Simulation summary

crystal, space group, case, method, calculated HOMO-LUMO energy gap ΔEHL [eV]
CaPtP, Pmc21, "neutral Pt vacancy (site 1 of 2), 24-atom cell", HSE06, 0.070
CaAuAs (calcium gold arsenide), P31m, "neutral Ca monovacancy, supercell size: 27 atoms", optPBE-vdW, 0.000